Q: What does DFT (PBE) give for WTaC (space group P3m1)?
A: The average DOS within approximately ±0.2 eV of the Fermi level is 0.339 states/eV per atom and the average electron speed at the Fermi level is 6.540 10⁵ m/s.

Q: What does DFT (PBE) give for AuZn2 (space group I4/mmm)?
A: The average DOS within approximately ±0.2 eV of the Fermi level is 0.259 states/eV per atom and the average electron speed at the Fermi level is 12.00 10⁵ m/s.

Q: What does DFT (PBEsol) give for a sheet of Fe2AsCl (+1.6% uniaxial strain along a shortest lattice vector)?
A: The average DOS within approximately ±0.2 eV of the Fermi level is 0.471 states/eV per atom, the electron spin polarization in an energy window around EF is 38.67 %, the largest local spin magnetic moment μ_spin is 2.356 μ_B, the strain energy per atom is -0.324 meV per atom and the 2D uniaxial stress σ (positive in tension) is -0.181 N/m.

Task: estimate the r²SCAN+rVV10 result for MoTaTe₄ (space group P2/m).
Answer: average DOS within approximately ±0.2 eV of the Fermi level 0.519 states/eV per atom

Q: What does LAK give for AgCuNiSn (space group F-43m)?
A: The average DOS within approximately ±0.2 eV of the Fermi level is 0.362 states/eV per atom and the average electron speed at the Fermi level is 9.165 10⁵ m/s.

Task: estimate the DFT (PBEsol) result for cubic perovskite NbCaO₃.
Answer: average DOS within approximately ±0.2 eV of the Fermi level 0.234 states/eV per atom, G_Hill 66.48 GPa, Young's modulus E in the Hill approximation 178.9 GPa, C11 391.8 GPa, C12 93.37 GPa and C44 36.00 GPa

Task: estimate the PBE+SOC result for rock-salt HfC (-2% [001] uniaxial strain).
Answer: average DOS within approximately ±0.2 eV of the Fermi level 0.129 states/eV per atom

Q: What does DFT (PBE) give for RuPtGeSi (space group Pm) (fixed PtNiGeSi cell)?
A: The average DOS within approximately ±0.2 eV of the Fermi level is 0.574 states/eV per atom.